First-principles data

[r²SCAN+rVV10 shifted to the HSE06 gap] TlGaI4 (P21/c, monoclinic): n(0) = 2.16, high-frequency dielectric constant ε∞ = 4.67, RI at 589 nm = 2.26, birefringence in the long-wavelength limit = 0.018, optical anisotropy Δn (589 nm) = 0.022, constringence = 15